Calculated properties

compound; system; theory; final number of selenium vacancies (V_Se); final number of tungsten vacancies (V_W); total number of atoms left in interstitial, off-lattice or antisite positions; like-atom replacement count; final displacement of the primary knock-on atom [Å]
WSe₂ (tungsten diselenide); selenium recoil atom, 2H polytype, coordinated by 3 W, 150-atom supercell, T = 0 K, r2SCAN+rVV10 lattice parameters, recoil direction about 3° from [10-10] and 65° from the direction to a bonded neighbor, impact parameter 1.5 Å with the W atom 3.9 Å ahead, single trajectory at a recoil energy of 51.4 eV; r²SCAN molecular dynamics; 1; 0.00; 2; 1; 6.6